[HSE06 on r2SCAN geometries] reduced-density amorphous InGaZnO4 (ρ = 4.75 g cm⁻³), Zn atom (bonded to 4 O at 1.97 to 2.08 Å), non-defective cell, melt-quench realization 3 (remark: such values missed their lab check; a learned potential made the glass): quadrupole coupling C_Q of ⁶⁷Zn = 11.7 MHz